ordered Mg0.5Zn0.5O in #166 | rigid-ion Morse (force field) | energy relative to the P-3m1 order: -0.315 meV/atom